DFT results

Formula	Symmetry	System	Theory	Remark	Result
Co at the Cu Σ3 (112)[1-10] symmetric tilt GB (fcc)	-	substituting on the most open Cu site, one solute atom per 0.63 nm²	r2SCAN meta-GGA	this method missed its lab check	segregation energy from a substitutional site in bulk Cu (negative if bound) 0.07 eV
C-doped Σ7 (321)[-111] symmetric tilt grain boundary of bcc W	-	interstitial, 5.32 solute atoms per nm²	r2SCAN meta-GGA	the solute changed the boundary's structure	shortest C-W distance 2.17 Å; Bader charge of the C solute -1.49 e; expansion normal to the boundary, relative to the clean one 0.08 Å
calcium and silicon co-doped zinc blende GaN, 16.7 at.% Ca and 16.7 at.% Si on the cation sublattice	-	stress-free, one quasi-random Ga32Ca8Si8N48 cell	r2SCAN+rVV10	not checked against measurements	energy relative to the wurtzite phase 34.2 meV per formula unit
Pt	Fm-3m	-	r2SCAN on rescaled PBEsol geometries	not checked against measurements	bulk ballistic conductance per area at 300 K (along [111]) 2.00 ×10¹⁵ S/m²
Ta	Im-3m	Cu_i diffusion	RPBE on r2SCAN geometries	the same calculation in r2SCAN missed its lab check	energy of the highest saddle above the substitutional guest 2.90 eV
GaN(10-10) clean surface	-	reaction N2H4(g) → NH2* + NH2* (dissociative adsorption; NH2 goes to the Ga atom and NH2 to the N atom) at two top atoms that surface each other across a trough (bare Ga and bare N), 1.32 nm² cell	ωB97M-V//r2SCAN+rVV10	r2SCAN+rVV10 missed its lab check on barriers	activation barrier (from the adsorbed state) 2.97 eV; transition-state energy (relative to the separated reactants) 0.86 eV; reverse barrier 2.50 eV
aqueous half-reaction [Ru(NH3)6]³⁺ + e⁻ ⇌ [Ru(NH3)6]²⁺	-	-	LC-ωPBE-D3(BJ)/SMD//B3LYP-D4 with no outer waters and a literature proton hydration energy	the same calculation in ωB97M-V/SMD missed its lab check; the method's mean absolute error on like measurements is 0.44 V	standard reduction potential vs SHE 0.02 V
a-InGaZnO4 with OH coverage of 6.9 nm⁻²	-	O atom (bonded to Mo, and to Zn of the surface) of intact adsorbed MoO2Cl2, coverage 0.86 per nm²	r2SCAN ΔSCF on r2SCAN+rVV10 geometries	not checked against measurements; one small patch, and a learned potential made the glass; the surface is metastable, as it has a lower form; partly dissociated, with a bond stretched by over 18%; at best metastable, as a reacted form is lower; a bond of the surface opens	core-level O 1s binding-energy shift (relative to O bonded to Mo in gaseous MoO2Cl2) -2.55 eV; initial-state part of the O 1s shift (relative to O bonded to Mo in gaseous MoO2Cl2) -1.06 eV; final-state (screening) part of the O 1s shift (relative to O bonded to Mo in gaseous MoO2Cl2) -1.49 eV
CaMo6S8	R-3	r2SCAN structure	DFT (PBEsol)	-	mean Fermi velocity 1.74 ×10⁵ m/s
TiN/Al0.67Sc0.33N/TiN stack in short circuit ((0001)-oriented wurtzite film, Ti-terminated (111) electrodes)	-	8 cation planes thick, ordered alloy with zigzag chains of the rarer cation, rock-salt TiN strained to fit the film, abrupt single-domain model, with 1/3 N removed for each outermost cation at its top interface, at the top electrode	LDA on r2SCAN+rVV10 geometries	the same calculation in r2SCAN+rVV10 missed its lab check; the electrode is strained by up to 5.6%; a band edge may be pinned at the Fermi level; includes any change in the interface's bonding	change in the electron barrier on polarization switching (pointing away from the electrode minus toward it) -0.12 eV
coherent epitaxial W layer on the clean θ-TaN(0001) surface with Ta as the outermost substrate layer	-	-	r2SCAN+rVV10	this method missed its lab check on wetting; the slab's magnetism may be an artefact	energy per atom to add monolayer 1 from the unstrained bulk metal (negative if it wets) 0.42 eV; energy per atom to add monolayer 2 from the unstrained bulk metal 0.23 eV; energy per atom to add monolayer 3 from the unstrained bulk metal 0.40 eV; change in surface energy from the first monolayer, against the bulk metal 0.90 J/m²; binding energy per atom of the first monolayer against free atoms (positive if bound) 7.93 eV
a-Al2O3 with OH coverage of 7.2 nm⁻²	-	F atom (bonded to C; one of 6 alike) of intact adsorbed hexafluoroacetylacetone (enol), coverage 0.90 per nm²	PBEsol ΔSCF on r2SCAN+rVV10 geometries	not checked against measurements; one small patch, and a learned potential made the glass; the surface is metastable, as it has a lower form	core-level F 1s binding-energy shift (relative to F bonded to C in gaseous Hhfac, 1.34 Å from its heavy neighbour) -1.03 eV
dissociation of adsorbed AlHI2 into adsorbed AlHI and I on the Al/Rh-terminated RhAl(110) surface	-	-	RPBE//rev-vdW-DF2	-	energy of the transition state relative to the gas-phase reactant -1.73 eV
free-standing 2H-MoTe2 monolayer with an Fe interstitial inside the layer	-	-	rev-vdW-DF2	not checked against measurements	formation energy when neutral (from bcc Fe) 1.29 eV
wurtzite Al0.75Sc0.25N with Mg on 6.25% of the cation sites and compensating vacancies on 2.08% of the N sites	-	stress-free, one quasi-random Al33Sc12Mg3N47 cell	DFT (PBEsol)	the same calculation in r2SCAN+rVV10 missed its lab check	electromechanical coupling kt² 21.6 %
3C-CSi	-	iridium atom occupying a silicon lattice site, charge +1, no free-carrier scattering, 1e20 defects/cm³	HSE06 (partly with r2SCAN force constants) + T-matrix and Boltzmann transport	the same calculation in r2SCAN missed its lab check on dopants that give free carriers; from a small supercell, whose images affect the defect strongly	mean phonon-defect scattering rate from the mass change alone (2 THz) 3.7 ns⁻¹; mean phonon-defect scattering rate from the mass change alone (3 THz) 48 ns⁻¹; mean phonon-defect scattering rate from the mass change alone (4 THz) 720 ns⁻¹; mean phonon-defect scattering rate from the mass change alone (6 THz) 130 ns⁻¹; mean phonon-defect scattering rate from the mass change alone (8 THz) 66 ns⁻¹; mean phonon-defect scattering rate from the mass change alone (12 THz) 64 ns⁻¹
amorphous WO3 with 4.1 OH per nm² (a model of tungsten's native oxide)	-	reaction O-H* + MoO2Br2 → O-MoOBr2(OH)*, 1.46 nm² cell	r2SCAN+rVV10	not checked against measurements; includes a surface proton's move; one patch of a glass that a learned potential made	reaction energy (from the separated reactants to the adsorbed products, with the surface annealed) -0.68 eV
amorphous Si3N4 with 4.3 F and 4.3 NH per nm²	-	etch step (*N)3SiF + HF(g) + H2O(g) → (*N)2SiF2 + *NH + H2O(g) (HF breaking the Si-N back bond, with H2O as the proton's relay), at the Si that starts bonded to F at 1.58, N at 1.73, N at 1.77 and N at 1.80 Å, whose 1.77 Å bond breaks, 1.16 nm² cell	r2SCAN+rVV10	one patch of a glass that a learned potential made; one site of one small amorphous model; the surface is metastable, as it has a lower form	highest occupied level of the slab (before the step, relative to vacuum) -6.24 eV; lowest unoccupied level of the slab (before the step, relative to vacuum) -2.20 eV; change in the cell's outward dipole (at the transition state, from the surface before the step) 0.29 e Å; Hirshfeld charge of the reacting N atom (at the transition state) -0.30 e
Cl on O's site in amorphous Ga-Zn oxide (Ga:Zn = 1:5)	-	at an O site originally bonded to Ga at 1.80 Å, Ga at 1.82 Å, Zn at 1.96 Å, Fermi level at the conduction band minimum, against ½Cl2 and ½O2	DD-PBE0	a learned potential made the glass; not checked against measurements; one site in one model	formation energy (charge +1) 3.56 eV
gas-phase reaction Ge(tBu)4 → Ge(tBu)3 + tBu	-	-	ωB97M(2)//PBE0-D3(BJ)	-	bond dissociation enthalpy at 298 K 269.8 kJ/mol
the gas-phase dissociation ZnEt(NEt2)⁻ → Zn(NEt2)⁻ + C2H5	-	-	ωB97M-V//ωB97X-D3(BJ)	not checked against measurements; the ion is at best metastable	dissociation energy at 0 K 1.28 eV
strontium- and zirconium-codoped wurtzite GaN, with 12.5% and 12.5% of cation sites occupied, respectively	-	stress-free, one quasi-random Ga36Sr6Zr6N48 cell, single domain	r2SCAN+rVV10	-	clamped-ion piezoelectric constant e33 -0.85 C/m²; internal-strain part of the piezoelectric constant e33 1.82 C/m²; clamped-ion elastic constant C33 366 GPa
Si	Fd-3m	ordered alloy formed by replacing 1 out of every 16 Si atoms with O, neutral Si15O cell of symmetry Imm2, in tension along [111], other stresses relaxed	r2SCAN meta-GGA	the cell distorts with no load, and only one orientation of that was followed	strain energy (at 15% tensile strain) 175.7 meV/atom; strain energy (at 17.5% tensile strain) 227.2 meV/atom; strain energy (at 20% tensile strain) 279.4 meV/atom; strain energy (at 22.5% tensile strain) 328.1 meV/atom
gas-phase ligand exchange Ir(MeCp)(cod) + Al(CH3)3 → Ir(CH3)(cod) + Al(MeCp)(CH3)2	-	cod: 1,5-cyclooctadiene	transition-state theory with Eckart tunneling on PBE0-D3(BJ)//ωB97X-D3(BJ)	not checked against measurements; in ωB97M-V at 300 °C it's limited by the products' separation, so only an upper bound; part of the path wasn't followed, so the barrier may be higher	log10 of the rate constant in cm³ molecule⁻¹ s⁻¹ (100 °C, high-pressure limit) -32.6; log10 of the rate constant in cm³ molecule⁻¹ s⁻¹ (200 °C, high-pressure limit) -27.4; log10 of the rate constant in cm³ molecule⁻¹ s⁻¹ (300 °C, high-pressure limit) -24.0; log10 of the rate constant in cm³ molecule⁻¹ s⁻¹ (400 °C, high-pressure limit) -21.6